TASK gives Ti₂NbCN₂ [I4mm] an average DOS within approximately ±0.2 eV of the Fermi level of 0.299 states/eV per atom.
r2SCAN gives RbK₃C₄O₄ [Amm2] a volume per atom of 16.9 A^3/atom.